Calculated properties

hexagonal TiZn3 (P6_3/mmc); GGA-PBEsol; intrinsic resistivity at 300 K 31.7 uOhm cm
TaReMoP3 (Cm); GGA-PBEsol; intrinsic resistivity at 300 K 18.6 uOhm cm
hexagonal Ti2AuC (P6_3/mmc); r²SCAN; intrinsic resistivity at 300 K 52.6 uOhm cm
tetragonal MoAgPt (I4mm); GGA-PBEsol; intrinsic resistivity at 300 K 15.5 uOhm cm
rhombohedral Ca2Rh3Sb (R-3m), fixed Ca2Rh3As cell; r²SCAN; intrinsic resistivity at 300 K 28.4 uOhm cm
Zr3Mo3N4 (R32); r²SCAN; intrinsic resistivity at 300 K 78.6 uOhm cm
hexagonal Ti5C2N3 (P-6m2); GGA-PBEsol (remark: doubtful); intrinsic resistivity at 300 K 109.0 uOhm cm
TaWRu4Rh2 (C2/m); r²SCAN; intrinsic resistivity at 300 K 14.7 uOhm cm